Q: What does rev-vdW-DF2 give for SiH₃SiH₂SiH₂ adsorbed on a PtSi(011) slab (axes b < a < c), Si-terminated and precovered with 6.3 Cl per nm² (cell cross-section 1.58 nm^2)?
A: The shortest bond from adsorbate Si to surface Pt is 2.38 Å, the shortest bond from adsorbate H to surface Pt is 1.85 Å, the longest Si-H bond length within the adsorbate is 1.64 Å and the longest Si-Si bond length within the adsorbate is 2.37 Å.